Simulation summary

1. intermetallic Pt6Mn5Al (C2/m): HSEsol (remark: not the ground state) N(E) within ~0.4 eV of E_F 0.335 states/eV per atom, spin polarisation of the electronic states near the Fermi level -20.17 %, largest atomic spin magnetic moment 4.257 μB
2. intermetallic TiRu2Ni3Al4 (P4mm): AM05 N(E) within ~0.2 eV of E_F 0.475 states/eV per atom
3. Ge4Sn4S2Te5Se (P2/m), +3% biaxial strain in the (001) plane: SOGGA E(ε) − E(0) 10.82 meV atom⁻¹, average of the two in-plane principal stresses (tension taken as positive) 2.266 GPa
4. intermetallic CoPt2Ni8 (C2/m): rMS-RPBEl calculated energy band gap 0.00 eV